Task: estimate the r2SCAN+rVV10 result for Tl2BiSbTe4 in P2/m, no. 10.
Answer: centre of gravity of the occupied Te 5p states with respect to the top of the valence band -2.53 eV

Task: estimate the r2SCAN+rVV10 result for KGe3AsP2 in Pmc21.
Answer: centre of gravity of the occupied As 4s states with respect to the top of the valence band -10.36 eV, arsenic 4p occupation number per atom 3.5, centre of gravity of the occupied As 4p states with respect to the top of the valence band -2.82 eV, phosphorus 3p occupation number per atom 3.7 and centre of gravity of the occupied P 3p states with respect to the top of the valence band -2.93 eV

Q: What does r2SCAN+rVV10 give for gamma-CsPbI3 in Pnma, no. 62?
A: The centre of gravity of the occupied I 5p states with respect to the top of the valence band is -1.60 eV.

Task: estimate the DFT-r2SCAN result for CaCuPuSe3 in Cmcm.
Answer: centre of gravity of the occupied Se 4p states with respect to the top of the valence band -3.31 eV

Q: What does r2SCAN+rVV10 give for Ba2CeCdS5 (barium cerium cadmium sulfide) in Cmc2_1, no. 36?
A: The centre of gravity of the occupied Cd 4d states with respect to the top of the valence band is -7.42 eV, the sulfur 3p occupation number per atom is 5.0 and the centre of gravity of the occupied S 3p states with respect to the top of the valence band is -1.42 eV.

Task: estimate the r2SCAN+rVV10 result for RbAuNpS3 (rubidium gold neptunium sulfide) in Cmcm, no. 63.
Answer: centre of gravity of the occupied Np 5f states with respect to the top of the valence band -0.78 eV, sulfur 3p occupation number per atom 4.6 and centre of gravity of the occupied S 3p states with respect to the top of the valence band -2.63 eV

Q: What does r2SCAN+rVV10 give for BaAsSe3 in P2_1/c, no. 14?
A: The centre of gravity of the occupied Se 4p states with respect to the top of the valence band is -1.64 eV.

Task: estimate the r2SCAN+rVV10 result for chalcopyrite CdGeAs2.
Answer: centre of gravity of the occupied As 4s states with respect to the top of the valence band -10.96 eV, arsenic 4p occupation number per atom 3.9 and centre of gravity of the occupied As 4p states with respect to the top of the valence band -2.86 eV

Q: What does r2SCAN+rVV10 give for K2LiBiCl6 (potassium lithium bismuth chloride) in P2_1/c, no. 14?
A: The centre of gravity of the occupied Cl 3p states with respect to the top of the valence band is -1.54 eV.

Q: What does r2SCAN+rVV10 give for K3Tl4InBr8 (potassium thallium indium bromide) in R-3m, no. 166?
A: The centre of gravity of the occupied In 5s states with respect to the top of the valence band is -2.80 eV, the indium 5p occupation number per atom is 0.9, the bromine 4p occupation number per atom is 5.5 and the centre of gravity of the occupied Br 4p states with respect to the top of the valence band is -2.66 eV.

Task: estimate the DFT-r2SCAN result for Tl2Re3S6 (thallium rhenium sulfide) in C2/c, no. 15.
Answer: centre of gravity of the occupied S 3p states with respect to the top of the valence band -3.48 eV

Task: estimate the r2SCAN+rVV10 result for Ba2BiFeSe5 in Pnma.
Answer: centre of gravity of the occupied Fe 3d states with respect to the top of the valence band -3.66 eV, selenium 4p occupation number per atom 5.0 and centre of gravity of the occupied Se 4p states with respect to the top of the valence band -1.88 eV

Task: estimate the r2SCAN+rVV10 result for Cs2TeI6 in Fm-3m.
Answer: centre of gravity of the occupied I 5p states with respect to the top of the valence band -1.24 eV

Q: What does r2SCAN+rVV10 give for ZnSnSb2 in I-42d?
A: The centre of gravity of the occupied Sb 5s states with respect to the top of the valence band is -9.55 eV, the antimony 5p occupation number per atom is 3.8 and the centre of gravity of the occupied Sb 5p states with respect to the top of the valence band is -2.81 eV.

Task: estimate the r2SCAN+rVV10 result for CaLaAuSe3 (calcium lanthanum gold selenide) in P2_1/m, no. 11.
Answer: centre of gravity of the occupied Se 4p states with respect to the top of the valence band -2.70 eV

Task: estimate the DFT-r2SCAN result for Na2NpTiS4 (sodium neptunium titanium sulfide) in P2/m, no. 10.
Answer: centre of gravity of the occupied S 3p states with respect to the top of the valence band -3.64 eV

Q: What does r2SCAN+rVV10 give for As2SeS2 in P21/c?
A: The centre of gravity of the occupied S 3p states with respect to the top of the valence band is -2.74 eV.

Task: estimate the r2SCAN+rVV10 result for AgAlTeSe in Cc, no. 9.
Answer: centre of gravity of the occupied Te 5p states with respect to the top of the valence band -2.44 eV, selenium 4p occupation number per atom 4.7 and centre of gravity of the occupied Se 4p states with respect to the top of the valence band -3.18 eV

Task: estimate the r2SCAN+rVV10 result for Rb2USe3S in Immm.
Answer: centre of gravity of the occupied Se 4p states with respect to the top of the valence band -1.66 eV, sulfur 3p occupation number per atom 4.4 and centre of gravity of the occupied S 3p states with respect to the top of the valence band -2.55 eV

Q: What does r2SCAN+U+rVV10 give for K3WBr2Cl6 in C2/m, no. 12?
A: The centre of gravity of the occupied Cl 3p states with respect to the top of the valence band is -2.93 eV.

Task: estimate the r2SCAN+U+rVV10 result for TlMnBr2Cl in P4/mmm.
Answer: centre of gravity of the occupied Br 4p states with respect to the top of the valence band -1.53 eV, chlorine 3p occupation number per atom 5.6 and centre of gravity of the occupied Cl 3p states with respect to the top of the valence band -2.06 eV

Task: estimate the r2SCAN+U result for K2NpCl6 (potassium neptunium chloride) in C2/m, no. 12.
Answer: centre of gravity of the occupied Cl 3p states with respect to the top of the valence band -1.62 eV

Q: What does r2SCAN+U+rVV10 give for PbMnInBr5 (lead manganese indium bromide) in C2/c, no. 15?
A: The centre of gravity of the occupied In 5s states with respect to the top of the valence band is -1.99 eV, the indium 5p occupation number per atom is 0.8, the bromine 4p occupation number per atom is 5.5 and the centre of gravity of the occupied Br 4p states with respect to the top of the valence band is -2.03 eV.

Task: estimate the r2SCAN+rVV10 result for Cs5BaTaP4 in Cc.
Answer: centre of gravity of the occupied P 3p states with respect to the top of the valence band -1.26 eV

Task: estimate the r2SCAN+rVV10 result for TlAg2IrCl6 in R-3.
Answer: centre of gravity of the occupied Ir 5d states with respect to the top of the valence band -2.37 eV, chlorine 3p occupation number per atom 5.4 and centre of gravity of the occupied Cl 3p states with respect to the top of the valence band -3.41 eV

Q: What does r2SCAN+rVV10 give for Cs2SnBr2Cl2 in I4/mmm?
A: The centre of gravity of the occupied Br 4p states with respect to the top of the valence band is -2.81 eV, the chlorine 3p occupation number per atom is 5.6 and the centre of gravity of the occupied Cl 3p states with respect to the top of the valence band is -4.07 eV.

Task: estimate the r2SCAN+rVV10 result for Tl2CuI3 (thallium copper iodide) in Pnnm, no. 58.
Answer: centre of gravity of the occupied I 5p states with respect to the top of the valence band -2.34 eV

Task: estimate the r2SCAN+rVV10 result for CdGaICl4 in C2/m, no. 12.
Answer: centre of gravity of the occupied I 5p states with respect to the top of the valence band -1.26 eV, chlorine 3p occupation number per atom 5.4 and centre of gravity of the occupied Cl 3p states with respect to the top of the valence band -2.13 eV

Task: estimate the r2SCAN+rVV10 result for Ca5Sn2Sb6 (calcium tin antimonide) in Pbam, no. 55.
Answer: centre of gravity of the occupied Sb 5p states with respect to the top of the valence band -2.35 eV

Task: estimate the DFT-r2SCAN result for Cu2ZnSiSe2S2 in C2.
Answer: centre of gravity of the occupied Se 4p states with respect to the top of the valence band -3.83 eV, sulfur 3p occupation number per atom 4.9 and centre of gravity of the occupied S 3p states with respect to the top of the valence band -4.52 eV

Task: estimate the r2SCAN+rVV10 result for RbLuSe2 in P63/mmc.
Answer: centre of gravity of the occupied Se 4p states with respect to the top of the valence band -1.71 eV

Q: What does r2SCAN+rVV10 give for TlAuSnS3 (thallium gold tin sulfide) in P2_1/m, no. 11?
A: The centre of gravity of the occupied Sn 5s states with respect to the top of the valence band is -8.15 eV, the tin 5p occupation number per atom is 2.0, the sulfur 3p occupation number per atom is 4.6 and the centre of gravity of the occupied S 3p states with respect to the top of the valence band is -2.66 eV.